## an O vacancy holding one H in amorphous In-Ga-Zn oxide (In:Ga:Zn = 3:1:1), mean over sites
HSE06 (relaxed in HSE06) + transition-state theory with r2SCAN prefactors results
remark: a learned potential made the glass; not checked against measurements; in r2SCAN it would probably ionise first at some sites
log10 of the lowest-barrier hop's rate per second (charge +1, from H on metal to a hydroxyl, at 100 °C): -0.7
log10 of the lowest-barrier hop's rate per second (charge +1, from H on metal to a hydroxyl, at 250 °C): 3.2
log10 of the lowest-barrier hop's rate per second (charge +1, from H on metal to a hydroxyl, at 400 °C): 5.5

## an O vacancy holding two H in amorphous In-Ga-Zn oxide (In:Ga:Zn = 1:1:2), mean over sites
HISS + transition-state theory with r2SCAN prefactors results
remark: a learned potential made the glass; not checked against measurements; in r2SCAN it would probably ionise first at some sites
log10 of the lowest-barrier hop's rate per second (charge 0, from two H on metals to one H on metal and a hydroxyl, at 100 °C): -3.5
log10 of the lowest-barrier hop's rate per second (charge 0, from two H on metals to one H on metal and a hydroxyl, at 250 °C): 1.2
log10 of the lowest-barrier hop's rate per second (charge 0, from two H on metals to one H on metal and a hydroxyl, at 400 °C): 3.9